Calculations on Sc3RuC4 (Immm) (structure optimized with r2SCAN, axes chosen so that c > b > a) with LAK (remark: the lattice has imaginary phonons at 295 K in one or more functionals) yield a ρ₀λ product along a (constant mean free path approximation) of 20.0 ×10⁻¹⁶ Ω m², a ρλ along the b axis at constant λ of 13.7 ×10⁻¹⁶ Ω m², a ρ₀λ product along c (constant mean free path approximation) of 74.2 ×10⁻¹⁶ Ω m² and a ρ0λ from the directionally averaged conductivity in the constant-mean-free-path approximation of 22.0 ×10⁻¹⁶ Ω m².
Calculations on a top Hf atom (originally bonded to 6 F) carrying 2 OCH3 (the surface has 2 F fewer) on amorphous HfF4 (1.39 nm² cell) with r²SCAN+rVV10 (remark: one site of one small amorphous model) yield a net Bader charge on the Hf atom of 2.79 e, a Q_Bader(ligands, total) of -1.18 e, an outward displacement Δz of the hafnium atom of 0.06 Å, a length of the shortest bond between Hf and a surface atom of 2.11 Å and a no. of Hf-surface bonds left of 3.
Calculations on a free pair of neutral magnesium and yttrium atoms (different orbitals for different spins, lowest state found) with scalar-relativistic CCSD(T) (remark: unlike r2SCAN's) yield a number of spin-up minus spin-down electrons with the atoms 1.6 Å apart of 1 and a number of spin-up minus spin-down electrons with the atoms 2.8 Å apart of 1.
With harmonic transition-state theory on r²SCAN+rVV10//rev-vdW-DF2, we obtain for the reaction Ni(iPr-amd)* → Ni(CH3CH(CH3)NC(CH2)NCH(CH3)CH3)* + H* on Si-terminated NiSi2(111) (iPr-amd: N,N'-diisopropylacetamidinate) (remark: the same calculation in rev-vdW-DF2 missed its lab check on barriers; the barrier may be too low, as DFT didn't follow the whole path) a log10 kf(200 °C) in s⁻¹ of -2.0, a log10 kf(300 °C) in s⁻¹ of 0.6, a log10 kf(400 °C) in s⁻¹ of 2.4 and a log10(k_rev/s⁻¹) at 300 °C, per site at unit coverages of 6.0.